First-principles data

bare (0001)-oriented ruthenium surface, surface Ru atom (bonded to 9 Ru, and to 2 O of the adsorbate; 0.1 Å above the adsorbate-free surface's top heavy atom) beside reacted O2 (split into 2 × O (on Ru)), at a coverage of 0.99/nm² | RPBE ΔSCF on r2SCAN+rVV10 geometries (remark: other products may be lower) | binding energy of the Ru 3d5/2 photoemission line (zero at the Fermi level, calibrated using one measured line) 280.13 eV | Ru 3d5/2 core-level shift with respect to the substrate line 0.14 eV